DFT results

CaICl (C2/m) was studied in DFT (LDA) (remark: doubtful: it includes the strain energy of another functional's geometry), where its CaI₂–CaCl₂ mixing energy (R3̄m endmembers as reference) equals 8.013 meV per atom.